PBE0-D3(BJ)//ωB97X-D3(BJ) predicts that gaseous MnCp(CO)(PH3)⁺ (sextet, cation of: carbonyl(cyclopentadienyl)(phosphine)manganese) (remark: a ground state's spin is unsure) has an electronic energy of the quartet relative to the sextet of -0.01 eV.